Calculated properties

Q: What does r²SCAN give for an O atom (bonded to 3 In and 1 Zn; 2.67 Å from the defect) at interstitial H (charge +1; as a hydroxyl; nearest metals Zn at 2.2 Å, In at 2.5 Å, In at 2.6 Å, Ga at 2.6 Å and In at 2.7 Å) in amorphous InGaZnO4 (remark: such values missed their lab check; a learned potential made the glass)?
A: The ¹⁷O quadrupolar coupling constant C_Q is 2.40 MHz and the quadrupolar asymmetry parameter η_Q is 0.80.